La$_{3}$RhC$_{4}$ in C2/m; r2SCAN meta-GGA; V/N 17.8 A^3/atom